Task: estimate the r2SCAN result for the (001) surface of Ti3GaO (Cmcm).
Answer: γ_surf 2.0 J m-2

Task: estimate the r2SCAN result for monoclinic Cu2In2SeS3 (C2).
Answer: bulk elastic modulus 70 GPa

Q: What does r2SCAN give for tetragonal Be2GeSiAs4 (I-4)?
A: The ΔH_f is -0.3 eV/atom.

Task: estimate the r2SCAN result for tetragonal copper manganese sulfide Cu4MnS4 (I-42m).
Answer: volume per atom 17 A^3/atom

Task: estimate the Boltzmann equation in r2SCAN result for olivine-type Ca2GeO4.
Answer: off-diagonal fraction κ_OD/κ_L at 300 K (BTE, r2SCAN) 5.00 %, max/min LTC anisotropy at 300 K (DFT-r2SCAN + BTE) 1.57, minimum principal component of κ_ph(300 K) from the BTE at the r²SCAN level 5.14 W/mK, average frequency-normalised phonon linewidth at 300 K (Boltzmann transport, r2SCAN) 1.60 % and average κ_L (r2SCAN, 300 K) 7.06 W/mK
In the lab, Ca2GeO4 (cunyite, Pnma) shows a thermal conductivity of 0.03 W/(cm K) (298 K, Cr4+-doped laser crystal).

Task: estimate the r2SCAN+U, with HSE06's ε∞ result for rhombohedral magnesium manganese tungsten oxide Mg2MnWO6 (R3).
Answer: maximum phonon frequency ω_max at Γ (with NAC) 808 1/cm and greatest of the three principal refractive indices 2.07

Q: What does HSE06 give for Ag3SbS4 (Pmn21)?
A: The calculated direct gap E_g^dir is 1.19 eV.

Q: What does r2SCAN give for Y4ZnGa3 (Pmm2)?
A: The density ρ is 5.48 g cm⁻³, the ΔE vs. competing phases is 21 meV per atom and the total DOS at the Fermi energy is 0.66 per eV per atom.

Task: estimate the HSE06 result for Gd3CdAlS7 (P63) (temperature: 300) (remark: without scattering by spins).
Answer: κ_L along the highest-κ_L direction (BTE, HSE06, 300 K) 1.79 W/mK, κ_L,avg (300 K, isotopically pure, BTE, HSE06) 1.42 W/mK, HSE06 lattice thermal conductivity in the a direction at 300 K from the phonon BTE 1.22 W/mK, lattice thermal conductivity along the b axis at 300 K from the Boltzmann transport equation with HSE06 1.22 W/mK and component of the lattice thermal conductivity tensor along c at 300 K (DFT-HSE06, BTE) 1.79 W/mK

Q: What does r2SCAN give for orthorhombic Sc-Ru-Ag compound Sc6Ru5Ag (Immm)?
A: The ΔH_f is -0.6 eV/atom.

Task: estimate the r2SCAN+D4 result for HgAs2 (P-3m1).
Answer: density ρ 7.09 g cm⁻³ and ΔE vs. competing phases 24 meV per atom

Task: estimate the the RPA on the rivals' mixture (on r2SCAN's orbitals) result for hexagonal Zr2CAs (P6_3/mmc).
Answer: ΔE_RPA relative to the competing phase mixture 15 meV per atom

Task: estimate the r2SCAN result for tetragonal Y5GeS4 (I4/m).
Answer: ΔH_f -2.1 eV/atom

Task: estimate the r2SCAN result for L11 PdPt (R-3m).
Answer: ΔH_f 0.0 eV/atom

Task: estimate the r2SCAN result for rhombohedral radium bismuth oxide Ra8Bi10O27 (R-3).
Answer: total magnetic moment per atom 0.0 μB/atom

Q: What does r2SCAN with independent particles and HSE06's gap, where absorption reaches 1 per μm give for rhombohedral sodium indium sulfide NaInS2 (R-3m) (remark: by direct transitions alone, 0.83 eV above the indirect gap)?
A: The photon energy at which the absorption coefficient reaches 1 μm⁻¹ is 3.72 eV.